Computed values

Crystal  Symmetry  System  Theory  E_vac − E_VBM [eV]
LiCa2IBr2ClF  P2_1/m  (100) face  r²SCAN+rVV10  6.7
Ca2Al2O5 (dicalcium aluminate)  Pbam  (010) face  r2SCAN meta-GGA  5.0
SrBeI4  I41/amd  (100) surface  r²SCAN+rVV10  6.5
CsTh2As2P  P-3m1  (0001) face  r2SCAN meta-GGA  1.6